First-principles data

We ran DFT-r2SCAN on Ga₃Al₅As₆Sb₂ (R3m) and found that its formation enthalpy is -0.45 eV atom⁻¹. We ran DFT-r2SCAN on a lutetium-on-strontium substitution (Lu_Sr) in antiperovskite Sr₃SnO (Pm3̄m) (4.17% Lu) and found that its a-axis lattice constant is 5.126 Å, its ⟨d⟩ from the doped site to its 2 NNs is 2.250 Å and its lattice volume change on a per-atom basis is -1.196 %.